{"formula": "AlB2As3", "sg": "I-4m2", "case": "Ge substituting for Al, 1 in 9", "xc": "LDA", "remark": "doubtful: it includes the strain energy of another functional's geometry", "substitution energy E_sub [eV]": 1.41}
{"formula": "HfAu2Al", "sg": "Fm-3m", "case": "Pt substituting for Au, 1 in 16", "xc": "vdW-DF2", "remark": "doubtful", "electronic DOS in a window of about ±0.4 eV centered on the Fermi energy [states/eV per atom]": 0.342}
{"formula": "Al5As2Sb3", "sg": "R3m", "xc": "HISS", "calculated minimum direct energy gap [eV]": 1.617}
{"formula": "NbVGe2Sb2", "sg": "P4mm", "xc": "r2SCAN", "lattice parameter a [angstrom]": 3.682, "cell parameter along the c axis [angstrom]": 8.056, "mass per unit volume [g/cm³]": 8.096, "average nearest-neighbor distance ⟨dNN⟩ [angstrom]": 2.713, "average distance from V to its 9 nearest neighbors [angstrom]": 2.753}